DFT results

According to PBE+U, ordered Eu2Ge0.5Si0.5S4 (No. 26) has a total magnetic moment per atom of 2.00 μB/atom.